First-principles data

Sn2Si3Ge (space group P2_1) by DFT-LDA (remark: doubtful: it includes the strain energy of another functional's geometry) => mixing enthalpy with respect to P21 SiGe and P21 SnSi -2.013 meV/atom
CoAuSn6 (space group R-3), (11-20)-oriented surface, 12.6 Å film by optPBE-vdW => D(E) averaged from about 0.2 eV below to about 0.2 eV above E_F 0.524 states/eV per atom
Mn4CoAl5 (space group P4/mmm) by r²SCAN => magnetization M 1.05 μB per atom
AgRh3Ni4Pt (space group Cm) by HSE (remark: doubtful: the cell isn't fully relaxed) => magnetization M 0.86 μB per atom
Fe8Co (space group I4/mmm), (110)-oriented surface, 11.9 Å film by r²SCAN => work function Φ 4.85 eV
Sr2Au6Ge3 (space group P31m), In dopant on an Au site (3-fold site), 1 in 18 by r2SCAN+SOC => D(E) averaged from about 0.4 eV below to about 0.4 eV above E_F 0.360 states/eV per atom
Mg2Zn3S4Te (space group Cm), neutral Cu interstitial defect, 30-atom cell, from the pure elements by r2SCAN+D3(BJ)-ATM => E_f 2.00 eV
La2RuNi3 (space group R-3m), Y dopant on a La site, 1 in 8 by r²SCAN => substitution energy E_sub -0.19 eV
SrCaCr2O8 (space group I-4m2), neutral O vacancy (site 1 of 2), 36-atom cell by r²SCAN (remark: doubtful) => calculated maximum bandgap in the neighbourhood of the Fermi energy 2.119 eV
Cs2BrClF12 (space group R-3) by DFT-LDA => V/N 14.6 Å³ per atom
Y3Sc2In3N8 (space group Cm), Zr substituting for Sc (site 2 of 2), 1 in 4 by PET-OMat-S+D3(BJ) (machine-learned potential) => substitution energy E_sub -0.04 eV
Pt2Pd9Ag (space group P4/mmm), neutral O interstitial defect, 24-atom cell, from the pure elements by HSE (remark: doubtful: it includes the strain energy of another functional's geometry) => E_f 1.38 eV